At the DFT (r2SCAN) level, tetragonal MgK2ZnH4F2 (I4/mmm) shows an electron effective mass of 0.41 m₀.

At the rVV10 level, orthorhombic MnSiO3 (Pmma) (on the lattice of CuSiO3) shows a total magnetic moment per atom of 1.00 μ_B/atom.

According to hybrid DFT (HSE06), Sc4Ga3N7 (R3m) has a theoretical band gap E_g of 1.70 eV.

According to PET-MAD-S 1.6+D3(BJ) (machine-learned potential), monoclinic In3GaTe10 (Cm) has a B_0 of 19 GPa.

According to hybrid DFT (HSE06), tetragonal NbTi2AlB (P4/mmm) has a C33 of 369.9 GPa, a C44 of 78.46 GPa, an isotropic Poisson ratio (VRH) of 0.229, a speed of sound (longitudinal, polycrystalline) of 7.831 km s⁻¹, an isotropic aggregate V_S of 4.643 km s⁻¹ and a Debye temperature derived from elastic moduli of 613.9 K.

According to GW (G₀W₀@r2SCAN), AgGaSe2 (P-4m2) (+2.4% uniaxial strain along [110]) has a theoretical minimum direct band gap of 0.776 eV. Measurements on unstrained AgGaSe2 (chalcopyrite, I-42d) find a band gap of 1.8 eV (298 K).

According to r2SCAN+D3(BJ), rhombohedral ZrSn2S3Se3 (R3) (remark: without LO-TO splitting) has a top zone-centre optical mode of 321 cm^-1.

According to r2SCAN+D3(BJ), monoclinic ZrTiTe4 (P2/m) (+1.8% shear strain between [010] and [100]) (remark: doubtful) has a D(E) averaged from about 0.2 eV below to about 0.2 eV above E_F of 0.304 states/eV per atom.

According to SCAN+rVV10, tetragonal Mn2InGa (P4/mmm) has a D(E) averaged from about 0.2 eV below to about 0.2 eV above E_F of 0.687 states/eV per atom, an average Fermi velocity of 3.882 10⁵ m/s, a spin polarisation in the vicinity of the Fermi level of -52.68 % and a maximum local spin moment of 3.511 Bohr magnetons.

According to DFT-PBEsol, tetragonal BeMg3Se4 (I-42m) (on the lattice of BeMg3S4) has a lowest optical phonon frequency at Γ (imaginary shown as negative) of 43.55 cm^-1, a mean high-frequency relative permittivity of 5.251, a static refractive index n(0) averaged over directions of 2.292 and a birefringence Δn (n_e − n_o) of -0.006.

According to hybrid DFT (HSE06), rhombohedral GaAl3P3Sb (R3m) has a theoretical band gap E_g of 1.21 eV.

At the RPA@r2SCAN level, trigonal Ga2AlN2P (P3m1) shows a formation enthalpy of -0.57 eV atom⁻¹.